{"formula": "amorphous InGaZnO₄ quenched at 270 K/ps", "case": "Ga atom (bonded to 4 O; 3.50 Å from the defect) at an O vacancy (charge +2; the missing O was bonded to 2 In and 1 Zn; nearest metals Zn at 2.0 Å, In at 2.0 Å, In at 2.6 Å, Ga at 3.1 Å and Ga at 3.2 Å)", "xc": "LAK on r²SCAN geometries", "remark": "such values missed their lab check; a learned potential made the glass", "NQCC C_Q for Ga-71 [MHz]": 19.9}